Simulation summary

- bare Ru(0001) versus methylated amorphous SiO2 (a model of SiOCH), with 2.8 Si-CH3 and 1.4 OH per nm², initial uptake of bis(ethylcyclopentadienyl)ruthenium after the inhibitor trimethylamine (100 Pa; a full layer wherever it stays), precursor at 10 Pa: transition-state theory on optB88-vdW//r2SCAN+rVV10 (no better than guessing on published processes) (remark: r2SCAN+rVV10 missed its lab check on sticking probabilities; first steps on ideal surfaces, not a film's selectivity; one patch of a glass that a learned potential made; the limits are for a further step that takes 1 s or no time; the slab may have a lower form; this approach missed its lab check on selectivity; uptake on Ru(0001) is rough; uptake on SiOCH may be too high) lower bound on log10(r$_{uptake}$ on Ru(0001) / r$_{uptake}$ on SiOCH) at 150 °C 6.4, upper bound on log10 of the uptake-rate ratio, Ru(0001) to SiOCH, at 150 °C 10.1